DFT results

Task: estimate the HSE06 result for KLiZn(N3)4 [I222].
Answer: theoretical band gap 5.12 eV

Task: estimate the r2SCAN result for cadmium hydroxyfluoride [P212121].
Answer: volume 11.5 Å³ per atom

Q: What does r2SCAN give for Ti2TlC [P63/mmc]?
A: The theoretical band gap is 0.00 eV.

Q: What does PBEsol, at 300 K with vibrations give for Ca5Ga3 [I4/mcm]?
A: The volume at 300 K with vibrations by PBEsol is 28.69 Å³ per atom.

Q: What does rev-vdW-DF2 give for Na2MgGeS4 [I-4]?
A: The formation energy is -1.03 eV per atom.

Q: What does r2SCAN+rVV10 give for thallium tungstate [P-3m1]?
A: The electron effective mass is 1.14 electron masses.

Task: estimate the r2SCAN+rVV10 result for AgGaSiTe4 [I-4].
Answer: density 5.62 g/cm³, energy above competing phases -12 meV/atom and cohesive energy 3.22 eV/atom

Task: estimate the a learned potential, quasi-harmonic to first order, on a structure that the potential relaxed and DFT didn't result for NiSi3P4 [I-42m].
Answer: thermal expansion along c at 300 K by a learned potential 3.8 10⁻⁶/K